SevenNet-l3i5 (machine-learned potential) gives Fe2AsBr (space group P-6m2) an E_f of 0.01 eV atom⁻¹.
PET-MAD-S 1.6+D3(BJ) (machine-learned potential) gives the strontium fluoride SrF2 (space group Pmc21, #26) an E_f of -4.09 eV atom⁻¹. Experimentally, SrF2 (Fm-3m) has a formation enthalpy of -1216.3 kJ/mol, or -4.202 eV/atom (298 K).
DFT (PBEsol) gives intermetallic TaMo (space group Pm-3m, #221) an E_f of -0.19 eV atom⁻¹.
DFT-LDA gives intermetallic CuInSn (space group I4mm, #107) (remark: doubtful: it includes the strain energy of another functional's geometry) an E_f of 0.12 eV atom⁻¹.
r2SCAN meta-GGA gives the niobium tungsten molybdenum silicide NbWMoSi6 (space group Imm2, #44) an E_f of -0.40 eV atom⁻¹.
PET-OMAD-S (machine-learned potential) predicts that intermetallic Be12Ta (space group I4/mmm, #139) has an E_f of -0.14 eV atom⁻¹.
DFT-LDA predicts that SrZrFe4 (space group F-43m) (spins ferromagnetic) (remark: doubtful: it includes the strain energy of another functional's geometry) has an E_f of 0.28 eV atom⁻¹.
DFT (PBEsol) gives V3Sb2Se3 (space group P-62m, #189) an E_f of -0.19 eV atom⁻¹.
r2SCAN meta-GGA predicts that the ruthenium silver oxide RuAgO3 (space group Fd-3m, #227) (remark: doubtful: it includes the strain energy of another functional's geometry) has an E_f of -0.73 eV atom⁻¹.
r2SCAN meta-GGA gives ordered Hf0.5Ti0.5N (space group C2/m, #12) an E_f of -1.98 eV atom⁻¹.
DFT (PBEsol) gives SrCaCu2O4 (space group P4/mmm) an E_f of -1.83 eV atom⁻¹.
PBE+U predicts that the gadolinium europium rhenium carbide GdEuReC2 (space group Pnma, #62) has an E_f of -0.08 eV atom⁻¹.